crystal; system; theory; remark; result
Rh(111) with an adatom; added Rh atom (originally bonded to 3 Rh) carrying 2 hfac, 1.55 nm² cell; r2SCAN+rVV10; "crowded by its periodic images; its electronic state is in doubt; r2SCAN+rVV10's magnetism here may be an artefact"; "Bader net atomic charge (NAC) of Rh 0.92 e; Σq_Bader over the ligands -2.59 e; outward relaxation of the Rh atom 0.25 angstrom; shortest rhodium–surface bond length 2.61 angstrom; remaining surface coordination of the Rh atom, ligands excluded 2"
polar orthorhombic (Pca21) HfO2 with La on 3.12% of the cation sites and Nb on 3.12% of the cation sites; stress-free, one quasi-random Hf30LaNbO64 cell, uniform polarization reversal with the polar and spacer layers swapping roles; DFT (PBEsol); not checked against measurements; "energy of the switched state referenced to the as-built state, dopants staying on the same sites 0.5 meV per formula unit; ferroelectric polarization P_s along c, half of the total reversal 2P_s 53.5 μC cm⁻²"
the gas-phase reaction CH3C(CH2)OH → CH3CCH + H2O; -; PBE0-D3(BJ); -; "absolute value of the TS imaginary frequency 1343 cm^-1; C–H distance in the transition state, breaking bond 1.554 angstrom; C–O distance in the transition state, breaking bond 1.703 angstrom; length of the forming O-H bond in the transition state 1.122 angstrom"
gaseous SbCl2(NHMe); name: dichloro(methylamido)antimony; ωB97M-V//ωB97X-D3(BJ); the ion is at best metastable; cation energy change on optimisation from the neutral molecule's geometry -0.73 eV
gallium-doped Al₀.₆₇Sc₀.₃₃N, hexagonal BN-like polymorph with planarity enforced, 8.33% cation-site doping; epitaxially strained to the (0001) plane of the wurtzite phase at -1% biaxial strain, single Al₂₈Sc₁₆Ga₄N₄₈ SQS; DFT (PBEsol); not checked against measurements; "lattice constant a 3.238 angstrom; c 4.551 angstrom"
gas-phase dissociative ionization e⁻ + Rh(thd)(CO)2 → Rh(CO)2⁺ + thd + 2 e⁻; thd: 2,2,6,6-tetramethyl-3,5-heptanedionato; r2SCAN-D4//ωB97X-D3(BJ); "not checked against measurements; a ground state's spin is unsure"; E_th (thermochemical, 0 K) 12.33 eV
Sr + Bi system (two neutral atoms in free space); lowest-energy electronic solution found, head-on encounter, energy as E_CM; scalar-relativistic Hartree-Fock; "not checked against measurements; lacks spin-orbit coupling, which matters here"; "internuclear separation at closest approach for E = 1 eV 2.666 angstrom; internuclear separation at closest approach for E = 3 eV 2.395 angstrom; internuclear separation at closest approach for E = 10 eV 1.995 angstrom; internuclear separation at closest approach for E = 30 eV 1.645 angstrom; internuclear separation at closest approach for E = 100 eV 1.291 angstrom; internuclear separation at closest approach for E = 300 eV 1.001 angstrom"
gas-phase dissociation HfF4(thf) → HfF3(thf) + F; thf: tetrahydrofuran; r2SCAN-D4//ωB97X-D3(BJ); not checked against measurements; bond dissociation energy (BDE) at 0 K 6.98 eV